First-principles data

r²SCAN+rVV10 predicts that C9H24Cl2N2O (P-1) has a distance to the next valence band of 0.00 eV.